Computed values

According to PBEsol+D3, Ag2AlGaO4 (P-6m2) (2 + 2 superlattice) has an effective mass of electrons of 0.43 m_e.
According to r²SCAN+D3(BJ), NbSeS (P-3m1) (2 + 2 superlattice) has a D(E) averaged from about 0.4 eV below to about 0.4 eV above E$_F$ of 0.535 states/eV per atom.
According to HSEsol, Mg$_2$Cd$_2$CoCu$_3$ (No. 123) (superlattice with 2/2 periodicity) has a calculated electronic band gap of 0.0 eV.
At the AM05 level, Ba2AuAs (Fm-3m) (remark: doubtful: it includes the strain energy of another functional's geometry) shows an E$_{form}$ of -0.9 eV atom⁻¹.